First-principles data

At the r²SCAN level, Sr₅YZn₆ (Cmmm) shows a DOS at the Fermi level of 0.65 per eV per atom.